r2SCAN run on MgPt2Si [No. 63] finished: theoretical density = 11.93 g cm⁻³, formation energy ΔEcp relative to the most competing phases = 13 meV per atom, cohesive energy Ec = 5.26 eV atom⁻¹, D(EF) = 0.22 per eV per atom
r²SCAN+rVV10 run on Hg2NpO4 [No. 15] finished: formation energy = -1.8 eV atom⁻¹
r2SCAN run on CaPb(BO3)2 [No. 148], (11-26) surface plane finished: surface energy σ = 0.9 J/m^2
a fit to the RPA's screening (on r²SCAN's bands) run on K6HgSe4 [No. 186] finished: inverse screening length = 1.13 Å⁻¹
r²SCAN+rVV10 run on Lu3Pd4 [No. 148], (14-50) surface plane finished: surface energy σ = 1.5 J/m^2
the study of a defect (r²SCAN+rVV10, against HSE06's band edges, with one trapped carrier's self-interaction removed) run on CdZn4Te4Se [Imm2], In on Cd's site finished: defect formation energy E_f (EF at midgap, most favorable chemical potentials) = 0.33 eV, defect formation energy E_f (most stable site, EF at mid-gap, growth conditions favoring the defect) = 0.33 eV
the study of doping limits (r²SCAN+rVV10, against HSE06's band edges) run on CuZn2AlS4 [No. 121] finished: n-type doping limit (E_CBM − EF) = 1.32 eV, p-type doping limit above the VBM = 0.42 eV
the study of adsorption in HSE06+D4 (starting from r²SCAN's structures) run on ScInS3 [No. 36], (010) surface plane (remark: at this coverage) finished: ΔE_H* (HSE06+D4) = 1.46 eV